Calculated properties

* bilayer of PtSSe (Se-Pt-S from the bottom) on H-MoTe2 in AbA CaB stacking, sites lettered from the bottom, anions in capitals, strained to a common lattice: r2SCAN+rVV10 (remark: not checked against measurements) energy relative to AbA BcA stacking 2.74 meV per unit cell, interlayer spacing between the facing atomic planes 3.360 Å, electrostatic potential step (vacuum above minus below) -794.4 mV, interlayer shear mode of rigid layers 14.5 cm-1, interlayer breathing mode of rigid layers 24.2 cm-1, electron transfer from the lower layer to the upper 2.25 ×10¹² cm⁻²